Compound & Space group & Theory & Effective volume of the most weakly bound Na atom [Å^3] & ΔM$_{tot}$ of the cell on removal of one Na atom [Bohr magnetons] \\
\hline
sodium uranium molybdenum oxide (Na$_{4}$UMo$_{4}$O$_{16}$) & I4$_{1}$/a, #88 & r²SCAN & 7.2 & 0.03 \\